## NbTi₂Si₃C₆ in P3m1, neutral Nb vacancy, calculated in a cell of 48 atoms
r²SCAN results
N(E) within ~0.4 eV of EF: 0.130 states/eV per atom

## Y₃InN₂ in P6₃/mmc, neutral interstitial Y, calculated in a cell of 36 atoms
DFT-LDA results
N(E) within ~0.4 eV of EF: 0.365 states/eV per atom

## Y₂Cu₃Zn₄Al in P4̄m2, Si-for-Al substitution, on 1 of 4 sublattice sites
r²SCAN results
N(E) within ~0.4 eV of EF: 0.490 states/eV per atom

## Hf4PdGa in P4/mcc, Ni substituting for Pd, 1 in 4
r²SCAN results
N(E) within ~0.4 eV of EF: 0.984 states/eV per atom

## MnHfAs₂ in P3̄m1, P-for-As substitution (next to 6 Hf), dopant: P, 25%
mBEEF results
N(E) within ~0.4 eV of EF: 0.360 states/eV per atom
spin polarisation of the electronic states near the Fermi level: -5.32 %
M_tot per cell: 7.565 Bohr magnetons
max. atomic spin moment ms: 3.736 Bohr magnetons

## TaMoIr₂ in P4/mmm, Pt-for-Ir substitution, on 1 of 16 sublattice sites
GGA-PBEsol results
N(E) within ~0.4 eV of EF: 0.736 states/eV per atom

## V3CrMn in C2/c, Cd substituting for Mn, 1 in 6
HSE results
N(E) within ~0.4 eV of EF: 0.423 states/eV per atom

## super-Cmcm indium antimonide
HSE12s results
N(E) within ~0.4 eV of EF: 0.315 states/eV per atom

## Ta4GaC3 in P63/mmc, Si substituting for Ga, 25% Si
r²SCAN results
N(E) within ~0.4 eV of EF: 0.312 states/eV per atom

## Co4Al2SiGe3 in Cm
GGA-PBEsol results
N(E) within ~0.4 eV of EF: 0.413 states/eV per atom
formation energy referenced to the P3̄m1 phases of Co₂AlSi₂ and Co₂AlGe₂: 8.927 meV/atom

## TiZnIn₂ in P4/mmm, Mn-for-Ti substitution, dopant: Mn, 12.5%
GGA-PBEsol results
N(E) within ~0.4 eV of EF: 0.434 states/eV per atom
spin polarisation of the electronic states near the Fermi level: 6.44 %
max. atomic spin moment ms: 3.445 Bohr magnetons

## Pd₅Au₂Ag in Pbam, Li-for-Ag substitution, on 1 of 4 sublattice sites
EV93 results
N(E) within ~0.4 eV of EF: 1.044 states/eV per atom

## Ba₂AuCu in Amm2, neutral Ba vacancy (6-fold site), calculated in a cell of 24 atoms
r2SCAN+D4 results
N(E) within ~0.4 eV of EF: 0.682 states/eV per atom

## Pd₅Cu₇ in C2/m, Pt-for-Pd substitution (next to 10 Cu and 2 Pd), dopant: Pt, 10%
r²SCAN results
N(E) within ~0.4 eV of EF: 0.479 states/eV per atom

## In₅CP₄ in I4/m
v2-sregTM results
N(E) within ~0.4 eV of EF: 0.504 states/eV per atom

## Mn₄Co₆SiGe in Amm2
vdW-DF2 results
N(E) within ~0.4 eV of EF: 0.581 states/eV per atom
spin polarisation of the electronic states near the Fermi level: 68.25 %
max. atomic spin moment ms: 3.055 Bohr magnetons

## TiNi₄Au in F4̄3m, neutral interstitial H atom, calculated in a cell of 24 atoms
GGA-PBEsol results
N(E) within ~0.4 eV of EF: 0.722 states/eV per atom

## La₂Pt₄PdGa₃ in C222, Pb-for-Ga substitution (8-fold site), on 1 of 9 sublattice sites
GGA-PBEsol results
N(E) within ~0.4 eV of EF: 0.470 states/eV per atom

## Y₃ZnAl₂ in P4/mmm, neutral interstitial O atom, calculated in a cell of 24 atoms
r²SCAN results
N(E) within ~0.4 eV of EF: 0.468 states/eV per atom

## MgLaRh₄ in F4̄3m
MS-PBEl results
N(E) within ~0.4 eV of EF: 0.941 states/eV per atom

## RbMnAs in P4/nmm, neutral Rb vacancy, 24-atom cell
GGA-PBEsol results
N(E) within ~0.4 eV of EF: 0.530 states/eV per atom
M_tot per cell: 0.000 Bohr magnetons
max. atomic spin moment ms: 3.221 Bohr magnetons

## MnCo₅Al₄ in P4/mmm, neutral Co vacancy (site 1 of 3), calculated in a cell of 40 atoms
r2SCAN+rVV10 results
N(E) within ~0.4 eV of EF: 0.430 states/eV per atom
spin polarisation of the electronic states near the Fermi level: 24.37 %
M_tot per cell: 19.88 Bohr magnetons
max. atomic spin moment ms: 3.178 Bohr magnetons

## TaTi₄C₅ in I4/m, F-for-C substitution (next to 2 Ta and 4 Ti), on 1 of 15 sublattice sites
r²SCAN results
N(E) within ~0.4 eV of EF: 0.242 states/eV per atom

## filled skutterudite YFe₄P₁₂, Se-for-P substitution, dopant: Se, 8.33%
DFT-LDA results
remark: doubtful: the average over energy may be far from the value at the Fermi level itself, and can even change the other way
N(E) within ~0.4 eV of EF: 0.148 states/eV per atom